Computed values

LDA (VWN) run on AlB2-type NbB2 (space group P6/mmm) finished: DOS within ~0.4 eV of EF = 0.331 states/eV per atom
DFT-PBE run on delta′-LiAl3 (space group Pm-3m) finished: DOS within ~0.4 eV of EF = 0.327 states/eV per atom, arithmetic mean of the Voigt and Reuss shear moduli = 37.81 GPa, Young's modulus (Voigt–Reuss–Hill average) = 94.87 GPa, C11 = 127.1 GPa, C12 = 33.11 GPa, C44 = 32.68 GPa
optB88-vdW run on Pt6ZnSn (space group Fm-3m) finished: DOS within ~0.4 eV of EF = 0.593 states/eV per atom
PW91 run on YTi3N4 (space group Pm-3m) finished: DOS within ~0.4 eV of EF = 0.410 states/eV per atom
WC run on CuRh (space group P4/mmm) finished: DOS within ~0.4 eV of EF = 1.442 states/eV per atom
DFT-PBEsol run on CoRu3Al4 (space group Im-3m) finished: DOS within ~0.4 eV of EF = 0.674 states/eV per atom, arithmetic mean of the Voigt and Reuss shear moduli = 113.1 GPa, Young's modulus (Voigt–Reuss–Hill average) = 288.0 GPa, highest Γ-point phonon frequency of the simulation cell = 389.2 cm-1, formation energy referenced to the Pm3̄m phases of RuAl and CoAl = 4.763 meV/atom, ν_VRH = 0.274
DFT-r2SCAN run on B1 niobium monocarbide finished: DOS within ~0.4 eV of EF = 0.353 states/eV per atom, direction-averaged ωp = 7.649 eV, orientationally averaged ρλ figure of merit = 7.176 10⁻¹⁶ Ω m²
DFT-PBEsol run on gallium (Ga) (space group Cmce) finished: DOS within ~0.4 eV of EF = 0.228 states/eV per atom